Relaxed structures from a DFT study of BCl3 adsorbed on bare monoclinic ZrO2(001)

They can include metastable forms and reference structures, such as a clean host or a free molecule. Learned potentials proposed many of the starting structures, and made any amorphous part.

A slab (1 B, 3 Cl, 64 O and 32 Zr atoms), relaxed in r2SCAN+rVV10 with the first 24 atoms held:
100
Lattice="10.2553 0 0 0 10.4642 0 0 0 31" pbc="T T F"
O 4.068 3.734 5
O 9.196 3.734 5
O 4.068 8.966 5
O 9.196 8.966 5
O 1.314 1.067 5.239
O 6.441 1.067 5.239
O 1.314 6.299 5.239
O 6.441 6.299 5.239
Zr 2.827 5.001 5.897
Zr 7.954 5.001 5.897
Zr 2.827 10.233 5.897
Zr 7.954 10.233 5.897
Zr 0.121 2.426 6.085
Zr 5.249 2.426 6.085
Zr 0.121 7.658 6.085
Zr 5.249 7.658 6.085
O 1.55 3.726 6.686
O 6.678 3.726 6.686
O 1.55 8.959 6.686
O 6.678 8.959 6.686
O 3.697 1.302 6.989
O 8.825 1.302 6.989
O 3.697 6.534 6.989
O 8.825 6.534 6.989
O 3.958 3.987 7.61
O 9.081 3.995 7.604
O 3.95 9.223 7.611
O 9.084 9.218 7.604
O 0.932 1.579 7.963
O 6.061 1.577 7.965
O 0.928 6.819 7.97
O 6.057 6.809 7.984
Zr 2.497 2.83 8.501
Zr 7.625 2.833 8.495
Zr 2.491 8.067 8.505
Zr 7.622 8.072 8.504
Zr 4.804 0.241 8.806
Zr 9.948 0.224 8.807
Zr 4.815 5.453 8.822
Zr 9.933 5.474 8.812
O 1.253 4.21 9.311
O 6.347 9.411 9.343
O 6.343 4.15 9.362
O 1.233 9.4 9.355
O 3.26 1.307 9.717
O 8.405 1.322 9.721
O 3.269 6.55 9.748
O 8.393 6.565 9.74
O 3.639 3.887 10.236
O 8.751 3.901 10.207
O 3.611 9.111 10.243
O 8.729 9.125 10.225
O 0.54 1.05 10.619
O 5.657 1.057 10.644
O 5.631 6.248 10.688
O 0.527 6.293 10.658
Zr 2.09 4.994 11.135
Zr 7.205 4.958 11.186
Zr 7.194 10.215 11.15
Zr 2.098 10.259 11.165
Zr 9.542 2.409 11.438
Zr 4.466 2.439 11.516
Zr 4.384 7.625 11.485
Zr 9.49 7.612 11.5
O 0.883 3.606 11.914
O 5.917 8.878 12.009
O 6.015 3.646 12.122
O 0.712 9.028 12.06
O 2.979 1.288 12.35
O 8.028 1.286 12.34
O 8.034 6.419 12.382
O 2.855 6.525 12.404
O 8.426 3.867 12.919
O 3.205 3.99 12.933
O 8.286 9.123 12.896
O 3.163 9.206 12.938
O 0.204 1.544 13.269
O 5.401 1.505 13.344
O 0.136 6.815 13.322
O 5.267 6.707 13.392
Zr 1.666 2.833 13.83
Zr 7.074 2.555 13.899
Zr 1.592 8.093 13.856
Zr 6.714 8.063 13.911
Zr 9.352 0.055 13.967
Zr 4.071 0.249 14.085
Zr 9.131 5.445 14.133
Zr 3.818 5.595 14.106
O 0.621 4.316 14.584
O 5.294 3.938 14.819
O 0.505 9.408 14.846
O 5.486 9.377 14.767
O 7.996 1.087 14.912
O 2.804 1.518 14.945
O 7.963 6.909 14.945
O 2.737 6.925 15.018
B 4.767 3.41 15.899
Cl 8.061 3.943 15.924
Cl 3.328 4.271 16.578
Cl 5.378 1.967 16.707

A slab (1 B, 3 Cl, 64 O and 32 Zr atoms), relaxed in r2SCAN+rVV10 with the first 24 atoms held:
100
Lattice="10.2553 0 0 0 10.4642 0 0 0 31" pbc="T T F"
O 4.068 3.734 5
O 9.196 3.734 5
O 4.068 8.966 5
O 9.196 8.966 5
O 1.314 1.067 5.239
O 6.441 1.067 5.239
O 1.314 6.299 5.239
O 6.441 6.299 5.239
Zr 2.827 5.001 5.897
Zr 7.954 5.001 5.897
Zr 2.827 10.233 5.897
Zr 7.954 10.233 5.897
Zr 0.121 2.426 6.085
Zr 5.249 2.426 6.085
Zr 0.121 7.658 6.085
Zr 5.249 7.658 6.085
O 1.55 3.726 6.686
O 6.678 3.726 6.686
O 1.55 8.959 6.686
O 6.678 8.959 6.686
O 3.697 1.302 6.989
O 8.825 1.302 6.989
O 3.697 6.534 6.989
O 8.825 6.534 6.989
O 3.96 3.99 7.602
O 9.091 3.991 7.585
O 3.955 9.23 7.611
O 9.082 9.214 7.605
O 0.931 1.579 7.962
O 6.051 1.587 7.983
O 0.926 6.821 7.986
O 6.05 6.82 7.984
Zr 2.505 2.827 8.495
Zr 7.637 2.83 8.489
Zr 2.496 8.069 8.501
Zr 7.62 8.07 8.502
Zr 4.8 0.242 8.82
Zr 9.953 0.219 8.801
Zr 4.813 5.455 8.822
Zr 9.944 5.451 8.813
O 1.266 4.203 9.313
O 6.365 4.176 9.331
O 1.234 9.392 9.349
O 6.36 9.432 9.336
O 3.257 1.31 9.72
O 8.402 1.299 9.725
O 8.38 6.54 9.734
O 3.248 6.548 9.764
O 3.664 3.898 10.212
O 8.777 3.88 10.156
O 3.605 9.111 10.233
O 8.72 9.091 10.234
O 0.549 1.018 10.606
O 5.648 1.059 10.699
O 0.473 6.224 10.711
O 5.617 6.254 10.68
Zr 7.252 5.007 11.131
Zr 7.209 10.222 11.138
Zr 2.11 4.982 11.158
Zr 2.094 10.246 11.159
Zr 9.595 2.415 11.432
Zr 4.473 2.495 11.519
Zr 4.322 7.591 11.494
Zr 9.462 7.584 11.514
O 0.986 3.526 11.916
O 5.865 8.91 11.986
O 0.705 8.967 12.025
O 6.066 3.68 12.065
O 2.997 1.309 12.343
O 8.047 1.288 12.351
O 2.766 6.539 12.432
O 7.962 6.466 12.385
O 8.581 3.854 12.773
O 3.265 4.032 12.906
O 3.12 9.19 12.914
O 8.241 9.176 12.938
O 0.263 1.502 13.262
O 0.031 6.802 13.413
O 5.169 6.768 13.36
O 5.316 1.718 13.476
Zr 7.075 2.68 13.783
Zr 6.635 8.104 13.817
Zr 1.822 2.74 13.863
Zr 1.466 8.166 13.871
Zr 4.079 0.214 14.012
Zr 9.256 0.198 14.019
Zr 9.217 5.258 14.148
Zr 3.714 5.69 14.228
O 0.505 4.124 14.544
O 5.551 9.431 14.735
O 7.064 4.464 14.808
O 0.311 9.415 14.848
O 2.659 1.131 14.914
O 8.05 1.42 14.98
O 7.68 6.745 14.995
O 2.583 6.992 15.051
B 7.143 5.611 15.655
Cl 3.292 3.815 15.848
Cl 5.508 6.04 16.482
Cl 8.647 5.136 16.85

A slab (1 B, 3 Cl, 64 O and 32 Zr atoms), relaxed in r2SCAN+rVV10 with the first 24 atoms held:
100
Lattice="10.2553 0 0 0 10.4642 0 0 0 31" pbc="T T F"
O 4.068 3.734 5
O 9.196 3.734 5
O 4.068 8.966 5
O 9.196 8.966 5
O 1.314 1.067 5.239
O 6.441 1.067 5.239
O 1.314 6.299 5.239
O 6.441 6.299 5.239
Zr 2.827 5.001 5.897
Zr 7.954 5.001 5.897
Zr 2.827 10.233 5.897
Zr 7.954 10.233 5.897
Zr 0.121 2.426 6.085
Zr 5.249 2.426 6.085
Zr 0.121 7.658 6.085
Zr 5.249 7.658 6.085
O 1.55 3.726 6.686
O 6.678 3.726 6.686
O 1.55 8.959 6.686
O 6.678 8.959 6.686
O 3.697 1.302 6.989
O 8.825 1.302 6.989
O 3.697 6.534 6.989
O 8.825 6.534 6.989
O 3.96 3.99 7.602
O 9.091 3.991 7.586
O 3.954 9.23 7.611
O 9.082 9.215 7.605
O 0.931 1.579 7.962
O 6.05 1.587 7.984
O 0.925 6.821 7.987
O 6.049 6.821 7.985
Zr 2.504 2.828 8.495
Zr 7.636 2.83 8.489
Zr 2.495 8.069 8.502
Zr 7.619 8.07 8.502
Zr 4.799 0.242 8.821
Zr 9.953 0.22 8.801
Zr 4.812 5.455 8.823
Zr 9.943 5.452 8.813
O 1.265 4.203 9.313
O 6.364 4.176 9.331
O 1.232 9.392 9.349
O 6.358 9.432 9.337
O 3.256 1.311 9.721
O 8.4 1.299 9.725
O 8.379 6.54 9.735
O 3.247 6.548 9.764
O 3.663 3.899 10.213
O 8.776 3.88 10.157
O 3.604 9.111 10.234
O 8.718 9.091 10.235
O 0.548 1.018 10.606
O 5.647 1.058 10.7
O 0.472 6.225 10.711
O 5.616 6.254 10.681
Zr 7.25 5.007 11.132
Zr 7.207 10.222 11.139
Zr 2.108 4.982 11.159
Zr 2.092 10.246 11.159
Zr 9.593 2.415 11.432
Zr 4.471 2.494 11.519
Zr 4.32 7.591 11.495
Zr 9.46 7.584 11.515
O 0.984 3.526 11.917
O 5.864 8.91 11.987
O 0.703 8.968 12.027
O 6.064 3.679 12.065
O 2.995 1.309 12.344
O 8.046 1.287 12.352
O 2.765 6.539 12.432
O 7.96 6.466 12.386
O 8.579 3.853 12.774
O 3.263 4.031 12.907
O 3.118 9.189 12.915
O 8.24 9.175 12.94
O 0.261 1.502 13.263
O 0.03 6.802 13.413
O 5.167 6.768 13.362
O 5.315 1.717 13.475
Zr 7.072 2.679 13.783
Zr 6.634 8.103 13.818
Zr 1.821 2.739 13.864
Zr 1.464 8.166 13.872
Zr 4.078 0.213 14.012
Zr 9.254 0.197 14.02
Zr 9.215 5.257 14.148
Zr 3.712 5.689 14.228
O 0.502 4.122 14.544
O 5.548 9.43 14.737
O 7.058 4.463 14.808
O 0.31 9.415 14.849
O 2.659 1.131 14.914
O 8.047 1.418 14.98
O 7.678 6.743 14.996
O 2.58 6.991 15.051
B 7.139 5.609 15.655
Cl 3.287 3.815 15.85
Cl 5.503 6.044 16.479
Cl 8.639 5.131 16.852

A slab (64 O and 32 Zr atoms), relaxed in r2SCAN+rVV10 with the first 24 atoms held:
96
Lattice="10.2553 0 0 0 10.4642 0 0 0 27" pbc="T T F"
O 4.068 3.734 5
O 9.196 3.734 5
O 4.068 8.966 5
O 9.196 8.966 5
O 1.314 1.067 5.239
O 6.441 1.067 5.239
O 1.314 6.299 5.239
O 6.441 6.299 5.239
Zr 2.827 5.001 5.897
Zr 7.954 5.001 5.897
Zr 2.827 10.233 5.897
Zr 7.954 10.233 5.897
Zr 0.121 2.426 6.085
Zr 5.249 2.426 6.085
Zr 0.121 7.658 6.085
Zr 5.249 7.658 6.085
O 1.55 3.726 6.686
O 6.678 3.726 6.686
O 1.55 8.959 6.686
O 6.678 8.959 6.686
O 3.697 1.302 6.989
O 8.825 1.302 6.989
O 3.697 6.534 6.989
O 8.825 6.534 6.989
O 3.956 3.979 7.604
O 9.078 3.999 7.619
O 3.962 9.227 7.567
O 9.081 9.218 7.631
O 0.928 1.576 7.987
O 6.055 1.586 7.97
O 0.931 6.807 7.97
O 6.068 6.806 7.953
Zr 2.493 2.84 8.511
Zr 7.618 2.834 8.504
Zr 2.511 8.056 8.474
Zr 7.627 8.052 8.509
Zr 4.788 0.238 8.792
Zr 9.948 0.224 8.837
Zr 4.841 5.441 8.802
Zr 9.928 5.481 8.821
O 1.22 4.186 9.342
O 6.378 9.444 9.308
O 6.367 4.151 9.368
O 1.216 9.372 9.359
O 3.294 6.537 9.703
O 8.402 6.553 9.725
O 3.239 1.303 9.75
O 8.391 1.329 9.75
O 3.653 9.115 10.107
O 3.6 3.858 10.227
O 8.742 3.898 10.257
O 8.762 9.14 10.301
O 5.708 6.277 10.587
O 0.504 1.03 10.688
O 5.621 1.047 10.656
O 0.546 6.311 10.685
Zr 2.096 4.982 11.138
Zr 2.124 10.188 11.146
Zr 7.183 10.244 11.108
Zr 7.217 5.016 11.197
Zr 4.453 7.656 11.391
Zr 9.539 2.423 11.475
Zr 4.324 2.344 11.555
Zr 9.618 7.685 11.562
O 6.101 8.812 11.935
O 0.771 3.691 12.003
O 5.806 3.771 12.066
O 0.877 8.955 12.139
O 2.975 6.487 12.304
O 2.803 1.2 12.421
O 7.956 1.311 12.395
O 8.137 6.508 12.362
O 3.422 9.095 12.672
O 3.133 3.914 12.903
O 8.227 3.978 12.986
O 5.386 6.728 13.211
O 8.356 9.217 13.179
O 0.1 1.559 13.408
O 5.176 1.562 13.354
O 0.209 6.912 13.474
Zr 2.034 7.869 13.796
Zr 1.57 2.896 13.936
Zr 6.59 2.879 13.879
Zr 6.716 8.075 13.909
Zr 8.847 0.509 14.041
Zr 4.19 5.342 13.967
Zr 9.148 5.542 14.092
Zr 3.755 0.138 14.207
O 5.491 9.423 14.673
O 0.344 4.239 14.762
O 5.561 4.198 14.876
O 2.96 6.469 14.942
O 2.221 9.451 14.911
O 2.784 1.775 15.002
O 7.869 6.755 15.003
O 7.714 1.64 15.07
